formula & symmetry & system & theory & remark & result \\
\hline
gas-phase dissociative electron attachment e⁻ + La(NMe2)2(OH) → La(NMe2)(OH)⁻ + NMe2 & - & - & CCSD(T)//ωB97X-D3(BJ) & not checked against measurements & 0 K thermochemical threshold energy 2.60 eV \\
uncovered AlN(10-10) surface & - & reaction WF6 → WF5* + F* (dissociative adsorption), 0.93 nm² cell & r²SCAN+rVV10 & other bonds change too & ZPE(product) − ZPE(separated reactants) 0.02 eV \\
In-Ga-Zn oxide (amorphous, 10:1:1 metal atomic ratio) & - & O atom (neighbours Ga at 1.88 Å (which has 5 O), Zn at 1.93 Å (4 O), In at 2.13 Å (5 O); 1.88 Å from the defect) at an O vacancy (charge +2; the missing O was bonded to 2 In and 1 Zn; nearest metals Zn at 2.2 Å, In at 2.3 Å, In at 2.9 Å, Ga at 3.0 Å and In at 3.6 Å), 1 eV broadening, energy scale calibrated to ZnO's measured peak & r²SCAN with a full core hole & such values missed their lab check; a learned potential made the glass & E_onset (O K-edge, σ = 0.25 Mb) 531.79 eV; spectral centroid Ec of the oxygen K-edge absorption in the range 528 to 548 eV 538.58 eV; energy of the 1st of 4 peaks in the oxygen K-edge X-ray absorption spectrum 534.4 eV; energy position of oxygen K-edge XANES peak 2 of 4 536.9 eV; O K-edge XAS peak energy E_peak (3rd of 4) 539.4 eV; O K-edge XAS peak position (4th of 4 peaks) 542.9 eV \\
adsorbate-free monoclinic HfO2(-111) & - & reaction MoF6 → MoF5* + F* (dissociative adsorption), 1.31 nm² cell & r²SCAN+rVV10 & not checked against measurements & binding energy before reaction (negative if bound) -2.73 eV \\
wurtzite BeO & P63mc & interstitial F, in the lowest form on its migration path & DD-r²SCAN & a rival form or path lies close; not checked against measurements & lowest eigenvalue of the elastic dipole tensor in charge state +1, with the Fermi level at the VBM (positive for lattice expansion) 11.0 eV; elastic dipole P_mid (intermediate eigenvalue, positive for outward expansion of the crystal), charge +1, EF = VBM 14.6 eV; P1 in the +1 charge state for EF = Ev (elastic dipole principal values ordered P1 ≥ P2 ≥ P3, positive for dilatation of the crystal) 29.0 eV \\
Si–Si bond-breaking reaction of NH4⁺/F⁻ with SiHF2-SiH3, a cluster model for silicon, in water & - & 3 further explicit waters, etchant at 1 mol/L, its parts already together, associative path & B3LYP-D4/C-PCM & this method missed its lab check & ΔG(lower → upper point) at T = 25 °C using the barrier-determining pair from ωB97M-V 93.6 kJ/mol \\
tantalum carbide (TaC) & Fm-3m & Ar interstitial (Ar_i), Ar takes a site of C and pushes that atom out, under 1 bar of Ar, if no compound forms & RPBE on rescaled r²SCAN geometries & not checked against measurements; the small cell strains the interstitial, raising its energy & log10 of the equilibrium concentration of dissolved Ar in atoms per host atom at 100 °C -200.7; log10 of the equilibrium concentration of dissolved Ar in atoms per host atom at 400 °C -113.9; log10 of the equilibrium concentration of dissolved Ar in atoms per host atom at 800 °C -73.6 \\
gaseous BMe3 & - & name: trimethylborane & G0W0@ωB97X-D3(BJ)//ωB97X-D3(BJ) & - & ionization energy of occupied level 1, counted from the highest, degenerate levels grouped 11.2 eV; ionization energy of occupied level 2, counted from the highest, degenerate levels grouped 13.3 eV; ionization energy of occupied level 3, counted from the highest, degenerate levels grouped 13.6 eV; ionization energy of occupied level 4, counted from the highest, degenerate levels grouped 14.6 eV; ionization energy of occupied level 5, counted from the highest, degenerate levels grouped 15.3 eV \\
reaction MoCl5(g) + H2(g) + NH3(g) → MoN(s) + 5 HCl(g) & - & - & RPBE//rev-vdW-DF2 & this method missed its lab check, putting depositions too far uphill & ΔE_rxn (electronic) 0.85 eV; ΔrG at 200 °C, pi = 1 bar for every gas -0.58 eV; ΔrG at 300 °C, pi = 1 bar for every gas -0.82 eV; ΔrG at 400 °C, pi = 1 bar for every gas -1.05 eV \\
a-Al2O3 on a-In3GaZn2O8 & - & O atom (bonded to 3 Al at 1.79 to 1.85 Å; 2.6 Å from the defect's centre; 3.0 Å into the amorphous Al2O3 from the interface) at an O vacancy (charge +2; 2.1 Å into the amorphous Al2O3 from the interface) in a stack & r²SCAN ΔSCF on HSE06 geometries & atoms' shifts narrowly missed their lab check; one small model of the interface; includes a wider rearrangement of the stack; atoms move off their sites & O 1s binding energy shift relative to the average inside the defect-free amorphous Al2O3 0.74 eV \\
(01-12) GaF3 at the fivefold site & - & ligand transfer F* + TiCl4 → Cl* + TiFCl3, which hands Cl to a top Ga atom (originally bonded to 5 F), 2.01 nm² cell & r²SCAN+rVV10 & this method missed its lab check on barriers; a more strongly bound state lies off this path; no saddle was found; the ligand ends on another atom & Ea,overall (largest rise from any state to a later one, incl. desorption) 1.25 eV \\
protolytic elimination of CH4 from Pt(CH3)2(CO)2 + HBr to form Pt(CH3)Br(CO)2 in the gas phase & - & - & ωB97X-D3(BJ) & - & entropy of reaction at 298 K and 1 bar -10.2 J/(mol K); zero-point energy correction to the reaction enthalpy 8.2 kJ/mol \\
gaseous SiMe3(NHtBu) & - & name: (tert-butylamino)trimethylsilane & G0W0@ωB97X-D3(BJ)//ωB97X-D3(BJ) & - & ionization energy of occupied level 7, counted from the highest, degenerate levels grouped 13.9 eV; ionization energy of occupied level 8, counted from the highest, degenerate levels grouped 14.3 eV; ionization energy of occupied level 9, counted from the highest, degenerate levels grouped 14.9 eV; ionization energy of occupied level 10, counted from the highest, degenerate levels grouped 15.3 eV; ionization energy of occupied level 11, counted from the highest, degenerate levels grouped 16.0 eV; ionization energy of occupied level 12, counted from the highest, degenerate levels grouped 16.5 eV \\
aluminum arsenide (AlAs) & - & vacancy on the Al sublattice (VAl), net spin 3 μB at charge 0 and 2 μB at charge -1 & DD-r²SCAN & the spin is unsure; such values missed their lab check & emission bandwidth at 0 K for electron capture by a center of charge 0 0.18 eV; emission FWHM at 0 K for hole capture in charge state -1 0.15 eV \\
Si4O5N2 with an amorphous structure & - & reaction Si-O + H2 → Si-H + H-O of one molecule with one Si-O bond, at one 1.65 Å bond picked as typical, with the attacked Si bonded to 2 O and 2 N, and the leaving O to 2 Si at an angle of 139° to the bond & r²SCAN+rVV10 & this method missed its lab check on reaction energies; a learned potential made the glass & product-state energy with the free molecule plus empty glass as the zero of energy (negative = more stable) 2.01 eV \\
protolytic elimination of HBr from TiBr3I + HI to form TiBr2I2 in the gas phase & - & - & ωB97X-D3(BJ) & - & reacting Ti-Br bond length in reactant 1 2.30 Å; Mayer bond index for the Ti-Br bond that reacts in the first reactant 1.24; q_Hirshfeld(Ti) in the first reactant 0.27 e; H–I bond length (reacting bond, second reactant) 1.61 Å; Mayer bond order in reactant 2 of the H–I bond involved in the reaction 0.99 \\
[Mg(C6H5O7)(H2O)3]⁻ = [Mg(C6H5O7)(OH)(H2O)2]²⁻ + H⁺ (aqueous) & - & ligand, in any protonation state: citrate & PBE0-D3(BJ)/SMD//B3LYP-D4 with no outer waters and a literature proton hydration energy & the same calculation in ωB97M-V/SMD missed its lab check; the method's mean absolute error on like measurements is 4.1 log units & acid dissociation constant (pKa) at 25 °C 16.3 \\
aluminum adatom on rhodium (110) & - & - & DFT (PBEsol) & - & energy change for site exchange with a surface atom 0.048 eV \\
the reaction Al(CH3CH(CH2)CH3)* + H* → Al* + CH3CH(CH3)CH3* on Al/Cu-terminated θ-CuAl2(101) & - & - & harmonic transition-state theory on r²SCAN+rVV10//rev-vdW-DF2 & the same calculation in rev-vdW-DF2 missed its lab check on barriers & log10(kf/s⁻¹) at 200 °C, per site at unit coverages -4.8; log10(kf/s⁻¹) at 300 °C, per site at unit coverages -1.7; log10(kf/s⁻¹) at 400 °C, per site at unit coverages 0.5; lg(k_rev/s⁻¹) at 300 °C, site-normalised, unit coverages -1.5 \\
RhF6 adsorbed on Si-terminated MnP-type RhSi(011) (axes b < a < c) precovered with 7.6 I per nm² & - & 1.58 nm² cell & optB88-vdW//rev-vdW-DF2 & the same calculation in rev-vdW-DF2 missed its lab check on clean surfaces; the layer rearranges into a higher form than its reference, and a lower one may exist; it may split as it lands & change in E_ads with respect to the pristine surface (positive = less strongly bound) 1.96 eV \\
Zr at the (21-31) twin boundary in hcp Ru & - & one solute atom per 0.93 nm² & RPBE & only its sign in r2SCAN was checked against measurements & Rice-Wang change in work of separation per solute atom, solute at its most stable site on either fracture surface (negative if embrittling) -0.58 eV \\
Si dangling-bond defect of the Si_2O≡Si type near the interface of HfO2 on Si(001) & - & 0.4 Å into the Si from interface 1, the upper (001) face of Si against HfO2, total charge 0, reaction: Si• + H2S → Si-SH + H & HSE06 hybrid DFT & one path at one site in one model; the bonds that change differ from those named; the released atom ends up bonded, not free; not checked against measurements & ETS − EFS 0.33 eV \\
Zn2SnO4 (P4122) with 12.5% Hf substitution for Zn (3.1×10²¹ cm⁻³) & - & periodic array of neutral dopants, site beside 6 O, at the undoped r2SCAN lattice, site symmetry 1, no spin-orbit coupling & HSE06 on r²SCAN geometries & not checked against measurements; another form is close in energy, and other methods may prefer it & calculated ⟨EIB⟩ − EV of the lowest gap impurity band 0.14 eV; calculated bottom of the lowest impurity band in the gap, above the valence band edge 0.02 eV; calculated E_top − E_VBM of the lowest in-gap impurity band 0.23 eV; electron filling of the lowest impurity band in the bandgap 100 %; Hf weight of the lowest impurity band in the band gap 1 %; fraction on the neighbours of Hf of the lowest impurity band in the gap 13 % \\
Si(100) p(2×2) with buckled dimers and no adsorbates & - & reaction ZrCp(NMe2)3 → Zr(C5H5)(NMe2)2* + NMe2* (dissociative adsorption), 1.18 nm² cell & HSE06-D3(BJ)//r²SCAN+rVV10 & its k-points omit Γ, so the gap may be too wide & calculated energy gap of the unreacted thin slab including surface states 0.80 eV; highest occupied level of the slab relative to the vacuum level before the reaction -5.50 eV; E_LUMO of the slab vs. vacuum (before the step) -4.70 eV; calculated E_gap (thin slab, incl. surface states, products adsorbed) 0.99 eV \\